Computed values

SiO$_2$ on (001) silicon (model 2), O atom (bonded to 2 Si at 1.61 to 1.65 Å with an angle of 138°; 2.4 Å from the defect's centre; 0.3 Å into the amorphous SiO2 from the interface) at an O vacancy with added H (charge 0; spin moment 1 μB; 1.1 Å into the Si from the interface) in a stack
functional: DFT-HSE06
remark: one small model of the interface; the passivant doesn't stay bonded at the defect
ground-state O partial charge from intrinsic atomic orbitals: -0.90 e

HfO2/nitrided SiO2 on Si(001), O atom (bonded to 1 Si at 1.60 Å and 1 Hf at 1.95 Å with an angle of 130°; 0.8 Å into the amorphous SiO2 from the SiO2/HfO2 interface nearest the channel's lower face) in a stack
functional: DFT-HSE06
remark: one small model of the interface
ground-state O partial charge from intrinsic atomic orbitals: -0.85 e